Calculated properties

Compound & System & Functional & Remark & Quadrupole coupling C_Q of ¹⁷O [MHz] \\
\hline
a-InGaZnO4 (low density, 4.75 g/cc) & O atom (bonded to 1 In and 2 Ga; 3.47 Å from the defect) at interstitial H (charge +1; as a hydroxyl; nearest metals Ga at 2.6 Å, In at 2.8 Å, Ga at 2.9 Å, Zn at 3.0 Å and Zn at 3.4 Å) & HSE06 on r2SCAN geometries & such values missed their lab check; a learned potential made the glass & 5.91 \\